Task: estimate the r2SCAN+U+rVV10 result for Rb3Tl3CrBr8 [C2/m].
Answer: mean atoms-in-molecules (AIM) basin volume for Rb 28.6 Å³, mean atoms-in-molecules (AIM) basin volume for Tl 33.6 Å³, mean atoms-in-molecules (AIM) basin volume for Cr 13.3 Å³ and mean atoms-in-molecules (AIM) basin volume for Br 40.5 Å³

Task: estimate the r2SCAN+rVV10 result for La$_{5}$Sb$_{4}$As [#139].
Answer: mean atoms-in-molecules (AIM) basin volume for La 24.2 Å³, mean atoms-in-molecules (AIM) basin volume for Sb 44.2 Å³ and mean atoms-in-molecules (AIM) basin volume for As 39.6 Å³

Task: estimate the r2SCAN+U+rVV10 result for V$_{2}$OF$_{7}$ [#8].
Answer: mean atoms-in-molecules (AIM) basin volume for V 7.2 Å³, mean atoms-in-molecules (AIM) basin volume for O 16.6 Å³ and mean atoms-in-molecules (AIM) basin volume for F 15.4 Å³

Task: estimate the r²SCAN result for NASICON NaTi$_{2}$(PO$_{4}$)$_{3}$.
Answer: mean atoms-in-molecules (AIM) basin volume for Na 9.3 Å³, mean atoms-in-molecules (AIM) basin volume for Ti 6.7 Å³, mean atoms-in-molecules (AIM) basin volume for P 2.8 Å³ and mean atoms-in-molecules (AIM) basin volume for O 16.1 Å³

Task: estimate the r2SCAN+rVV10 result for Rb$_{2}$HgTeS [#11].
Answer: mean atoms-in-molecules (AIM) basin volume for Rb 30.6 Å³, mean atoms-in-molecules (AIM) basin volume for Hg 32.9 Å³, mean atoms-in-molecules (AIM) basin volume for Te 55.5 Å³ and mean atoms-in-molecules (AIM) basin volume for S 38.0 Å³

Task: estimate the r²SCAN result for BaAg$_{2}$Au [#166].
Answer: mean atoms-in-molecules (AIM) basin volume for Ba 29.5 Å³, mean atoms-in-molecules (AIM) basin volume for Ag 24.6 Å³ and mean atoms-in-molecules (AIM) basin volume for Au 28.9 Å³

Task: estimate the r2SCAN+rVV10 result for AlAsSe$_{4}$ [#15].
Answer: mean atoms-in-molecules (AIM) basin volume for Al 6.2 Å³, mean atoms-in-molecules (AIM) basin volume for As 17.8 Å³ and mean atoms-in-molecules (AIM) basin volume for Se 37.4 Å³

Q: What does r2SCAN+rVV10 give for HgGeSe [#11]?
A: The mean atoms-in-molecules (AIM) basin volume for Hg is 26.4 Å³, the mean atoms-in-molecules (AIM) basin volume for Ge is 18.8 Å³ and the mean atoms-in-molecules (AIM) basin volume for Se is 27.7 Å³.

Task: estimate the r²SCAN result for Pm$_{6}$NiSi$_{2}$S$_{14}$ [#143].
Answer: mean atoms-in-molecules (AIM) basin volume for Pm 18.0 Å³, mean atoms-in-molecules (AIM) basin volume for Ni 11.1 Å³, mean atoms-in-molecules (AIM) basin volume for Si 5.3 Å³ and mean atoms-in-molecules (AIM) basin volume for S 26.6 Å³

Q: What does r²SCAN give for SrIrGe [#198]?
A: The mean atoms-in-molecules (AIM) basin volume for Sr is 19.9 Å³, the mean atoms-in-molecules (AIM) basin volume for Ir is 30.4 Å³ and the mean atoms-in-molecules (AIM) basin volume for Ge is 21.6 Å³.

Q: What does r2SCAN+U+rVV10 give for CsCrVI$_{6}$ [#149]?
A: The mean atoms-in-molecules (AIM) basin volume for Cs is 40.4 Å³, the mean atoms-in-molecules (AIM) basin volume for Cr is 11.8 Å³, the mean atoms-in-molecules (AIM) basin volume for V is 13.1 Å³ and the mean atoms-in-molecules (AIM) basin volume for I is 46.7 Å³.

Task: estimate the r²SCAN result for Ga$_{4}$Sn [#139].
Answer: mean atoms-in-molecules (AIM) basin volume for Ga 18.8 Å³ and mean atoms-in-molecules (AIM) basin volume for Sn 26.8 Å³

Task: estimate the r²SCAN result for ScIrSi [Pnma].
Answer: mean atoms-in-molecules (AIM) basin volume for Sc 10.3 Å³, mean atoms-in-molecules (AIM) basin volume for Ir 24.0 Å³ and mean atoms-in-molecules (AIM) basin volume for Si 13.4 Å³

Task: estimate the r²SCAN result for Ag$_{6}$S$_{2}$F [#12].
Answer: mean atoms-in-molecules (AIM) basin volume for Ag 17.1 Å³, mean atoms-in-molecules (AIM) basin volume for S 19.6 Å³ and mean atoms-in-molecules (AIM) basin volume for F 11.8 Å³

Task: estimate the r2SCAN+rVV10 result for Nb$_{2}$Po$_{4}$OCl$_{10}$ [#2].
Answer: mean atoms-in-molecules (AIM) basin volume for Nb 10.5 Å³, mean atoms-in-molecules (AIM) basin volume for Po 37.0 Å³, mean atoms-in-molecules (AIM) basin volume for O 13.9 Å³ and mean atoms-in-molecules (AIM) basin volume for Cl 29.3 Å³

Q: What does r²SCAN give for MnNi$_{4}$Au [#216]?
A: The mean atoms-in-molecules (AIM) basin volume for Mn is 10.9 Å³, the mean atoms-in-molecules (AIM) basin volume for Ni is 11.2 Å³ and the mean atoms-in-molecules (AIM) basin volume for Au is 18.3 Å³.